Calculated properties

[PET-OMAD-S (machine-learned potential)] stannite copper cadmium tin sulfide in I-42m, No. 121: cell volume per atom = 20.7 Å^3/atom
[HSE06] Pd2AgS3 in P-3m1, No. 164: cell volume per atom = 18.7 Å^3/atom
[OFR2] Ni5Au in P4/mmm: cell volume per atom = 11.6 Å^3/atom
[r2SCAN+rVV10] Rb2MnI5Br in I4mm: cell volume per atom = 37.2 Å^3/atom